Crystal; Symmetry; System; Method; Work function φ [eV]
V7W2Mo2; C2/m; (100) surface, 10.8 Å film; r2SCAN; 3.45
(010)-oriented MoNbTaP3 surface; Cm; 9.8 Å thick film; r²SCAN+SOC; 4.26
BaCuGa2; Cmcm; (001) surface, 14.2 Å film; r²SCAN+D3(BJ)-ATM; 3.17
(100)-oriented W4TaTi3 surface; Cmm2; 6.3 Å thick film; optB88-vdW; 3.91
AlRu4Ti3; -; film with its surfaces parallel to the (100) planes, ~9 Å thick ({110} of the parent cubic lattice); v2-sregTM; 4.66
(100)-oriented Ni2NdGe2 surface; I4/mmm; 8.1 Å thick film; PBEsol; 3.97
(110)-oriented AuMoTi2 surface; P4/mmm; 9.1 Å thick film; mBEEF; 4.39
(110)-oriented RhTi2 surface; I4/mmm; 10.7 Å thick film; PBEsol; 4.19
(100)-oriented HgLi2HF6 surface; C2/m; 5.6 Å thick film; HSE03+SOC; 8.22
(11-20)-oriented IrRu surface; P-6m2; 4.1 Å thick film; r2SCAN; 4.74
Rh5Cr2; -; film with its surfaces parallel to the (001) planes, approximately 10 Å in thickness, {11-23}-oriented with respect to the parent hexagonal axes; N12; 4.14
(010)-oriented SnGaAg2Sr surface; Imm2; 9.0 Å thick film; r²SCAN+SOC; 3.65